DFT results

* Zn substituting for Al at the Σ5 (310)[001] symmetric tilt grain boundary in CsCl-type RuAl, 3.55 solute atoms per nm²: r2SCAN + Landauer transport (remark: this method missed its lab check on pure metals' clean boundaries; may not be converged) specific resistance added to the clean boundary's 0.16 fΩ m², specific resistance 2.55 fΩ m², mean electron reflection probability 76.9 %, Landauer conductance per area 0.3017 ×10¹⁵ S/m²